Calculated properties

- isolated slab with 6 metal-atom layers built from bulk non-polar Pbcn ZrO2 in the (100) orientation, indexed on a 5.0 × 5.6 × 5.2 Å cell, with 1 H2O taken up on each face per 29 Å² cell: HSE06 on r²SCAN+rVV10 geometries (remark: not checked against measurements; the Pbcn crystal isn't quite a minimum; the bare film is only metastable; sensitive to the arrangement of H) change in ionization potential relative to the bare film (from the bulk VBM, averaged over both surfaces) -0.59 eV
- freestanding (101)-oriented HfO2 thin film 8 cation layers thick, cut from the ferroelectric orthorhombic Pca2_1 phase, polar axis c, with 3 HF taken up on each face per 36 Å² cell: r²SCAN+rVV10 (remark: not checked against measurements; the bare film is only metastable; it may have no barrier to the lower form; sensitive to the arrangement of H; only metastable) change in ionization potential relative to the bare film (from the bulk VBM, averaged over both surfaces) 0.35 eV